DFT results

BEEF-vdW run on Fe6Co5Ni, (10-10)-oriented film, parent-cubic {211} orientation, with a thickness of about 10 Å finished: net magnetic moment = 2.15 μB/atom
HISS run on CsMnBr3 (P6_3/mmc), (10-10)-oriented surface, t_film = 13.1 Å (remark: not the ground state) finished: net magnetic moment = 1.00 μB/atom
WC run on BaAgCrTe3 (P21/m), (001) surface, 9.5 Å film finished: net magnetic moment = 0.50 μB/atom
BEEF-vdW run on ErAu4 (I4/m) finished: net magnetic moment = 0.51 μB/atom
HSEsol run on Pt2Ni3 (I4/mmm), (110) surface, 7.6 Å film (remark: doubtful: the cells may be in different spin or electronic states, so their differences needn't come from the stated change) finished: net magnetic moment = 0.69 μB/atom
r²SCAN+rVV10 run on PtNi3 (R-3m), (10-10)-oriented surface, t_film = 5.3 Å finished: net magnetic moment = 0.76 μB/atom
r²SCAN+rVV10 run on double perovskite La2NiPtO6 finished: net magnetic moment = 0.20 μB/atom
DFT (LDA) run on MnCo4Ni2 (Cm) finished: net magnetic moment = 0.66 μB/atom
DFT-PBEsol run on Ca2Fe2Ge2N (C2/m), (010) surface, 5.9 Å film finished: net magnetic moment = 0.24 μB/atom
DFT-PBEsol run on Cr2ZnC (R-3m), (11-20) surface, 5.6 Å film finished: net magnetic moment = 0.49 μB/atom
hybrid DFT (HSE06) run on Ag2PbMnCl6 (R-3) finished: net magnetic moment = 0.50 μB/atom
rVV10 run on NbFeSe2 (P2_1/c), 2D sheet, layer count 2 finished: net magnetic moment = 0.46 μB/atom
DFT (r2SCAN) run on L12-ordered Fe3Pt, (311)-oriented surface, t_film = 6.6 Å finished: net magnetic moment = 2.40 μB/atom
DFT (LDA) run on NiCu3Al (Cm) finished: net magnetic moment = 0.00 μB/atom
DFT (r2SCAN) run on MgSc2Fe (P4/mmm), (110) surface, 4.4 Å film finished: net magnetic moment = 0.30 μB/atom
DFT (r2SCAN) run on UV2O6 (P-31m), (11-20) surface, 9.9 Å film finished: net magnetic moment = 0.44 μB/atom
DFT-PBEsol run on FeAu4, (101)-oriented film, parent-cubic {551} orientation, with a thickness of about 8 Å finished: net magnetic moment = 0.63 μB/atom
DFT-PBEsol run on Sm2Fe2O3Se2 (I4/mmm) finished: net magnetic moment = 1.82 μB/atom
DFT (r2SCAN) run on ScCo2Zn (Cmcm) (remark: doubtful: it relaxed to a cell whose proportions differ from the given one's by over 8%) finished: net magnetic moment = 0.50 μB/atom
OFR2 run on CrMoRu6Al4 (Amm2) finished: net magnetic moment = 0.14 μB/atom
DFT-PBEsol run on Cr4SnS8 (F-43m) finished: net magnetic moment = 0.88 μB/atom
hybrid DFT (HSE06) run on CoCu2 (P2/m), (001)-oriented surface, t_film = 18.5 Å finished: net magnetic moment = 0.68 μB/atom
r²SCAN+rVV10 run on VSi2O6 (C2/c) finished: net magnetic moment = 0.11 μB/atom
r²SCAN+D3(BJ) run on TiV2Se6 (C2/m), sheet, 2 layers finished: net magnetic moment = 0.26 μB/atom